r2SCAN run on AlBa3O5 (I4/mcm), (101) face, O-terminated, with O and Ba beneath finished: work function = 5.26 eV
r2SCAN run on InPtTh (P-62m), (0001) face, Pt2In3-terminated, with Th3Pt beneath finished: work function = 4.40 eV
r2SCAN run on NiPt3Si4 (P21/m), (100) surface, ending in Si over Si and Ni2Pt2 finished: work function = 4.98 eV
r2SCAN run on InNbTaC (P-6m2), (10-11) face, In-terminated, with Ta and C beneath finished: work function = 4.02 eV
r2SCAN run on Mn2NbTa (P4/mmm), (102) face, Mn2NbTa-terminated, with Mn2NbTa beneath finished: work function = 4.63 eV
r2SCAN run on GaTi2N (P63/mmc), (10-10) face, Ti2Ga-terminated, with Ti2Ga beneath finished: work function = 3.91 eV
r2SCAN run on Ga3Mg9Sr (C2/m), (021) face, terminated by half a plane of Mg, with Mg and MgGa3 beneath finished: work function = 3.67 eV
r2SCAN run on cubic VSrO3, (100) face, SrO-terminated, with VO2 beneath finished: work function = 1.83 eV
r2SCAN run on B2 CdGd, (100) face, Cd-terminated, with Gd beneath finished: work function = 3.83 eV
r2SCAN run on CoPt8 (I4/mmm), (100) surface, ending in 3 Pt over CoPt2 finished: work function = 5.19 eV
r2SCAN run on Ga3Fe (P42/mnm), (100) face, terminated by half a plane of Ga, with FeGa2 beneath finished: work function = 4.32 eV
r2SCAN run on GaRhHf (P-62m), (11-20) face, Ga-terminated, with 2 Hf beneath finished: work function = 4.16 eV
r2SCAN run on In5IrSr (P4/mmm), (101) face, terminated by half a plane of Sr, with In beneath finished: work function = 2.98 eV
r2SCAN run on Au4Ho (I4/m), (121) face, Au4Ho-terminated, with Au4Ho beneath finished: work function = 4.37 eV
r2SCAN run on NiAs-type PtSn (P63/mmc), (0001) surface, ending in Sn over Pt finished: work function = 3.73 eV
r2SCAN run on CuAl2-type Cr2B, (100) face, B-terminated, with Cr beneath finished: work function = 4.88 eV; vs experiment: Cr2B (Fddd): work function = 2.46 eV (extrapolated to 0 K from linear high-temperature dependence)
r2SCAN run on NiLaO3 (Pnma), (010) face, O-terminated, with Ni beneath finished: work function = 6.39 eV
r2SCAN run on In9Ni4Y11 (Cmmm), (110) face, Y-terminated, with YIn beneath finished: work function = 3.14 eV
r2SCAN run on CuNi3Y4 (Pmm2), (001) face, Y-terminated, with Ni beneath finished: work function = 2.99 eV
r2SCAN run on Ta3S5 (P1), (21-2) face, terminated by 2 Ta (out of 5 Ta), with 5 S beneath finished: work function = 3.60 eV
r2SCAN run on Al4W (Cm), (001) face, terminated by 2 Al, with 2 Al beneath finished: work function = 4.20 eV
r2SCAN run on SnNi2Y2 (Immm), (101) face, terminated by half a plane of Ni, with Y beneath finished: work function = 3.63 eV
r2SCAN run on half-Heusler PtMgSb, (100) face, terminated by half a plane of Pt, with MgSb beneath finished: work function = 4.49 eV
r2SCAN run on Rh2HoGe2 (I4/mmm), (101) face, Rh-terminated, with Ge beneath finished: work function = 4.78 eV
r2SCAN run on InCuHo (P-62m), (10-10) face, In-terminated, with Cu beneath finished: work function = 4.37 eV
r2SCAN run on Ru2Y5 (C2/c), (100) face, Y-terminated, with Ru beneath finished: work function = 2.57 eV
r2SCAN+rVV10 run on In3SbTe2 (Immm), (011) face, In-terminated, with Te, In and Sb beneath finished: work function = 4.27 eV
r2SCAN run on Hf3Ga2Sb (Pbcm), (100) surface, ending in Sb over Hf finished: work function = 4.07 eV
r2SCAN run on TiZr3N4 (Pm-3m), (100) face, Zr2N2-terminated, with ZrTiN2 beneath finished: work function = 2.02 eV
r2SCAN run on In2Y4O (I4/mmm), (101) face, Y-terminated, with In beneath finished: work function = 3.06 eV
r2SCAN run on TbCo2Si2 (I4/mmm), (001) surface, ending in Si over 2 Co finished: work function = 4.67 eV
r2SCAN run on InZr6Sc (P4/mmm), (100) face, ScZr2In-terminated, with 4 Zr beneath finished: work function = 3.59 eV